DFT results

HfO8Sn3 (Pmmm), tin-site gallium (site 2 of 3), 1 in 6 | r2SCAN+rVV10 (remark: doubtful: it includes the strain energy of another functional's geometry) | energy of substitution 2.04 eV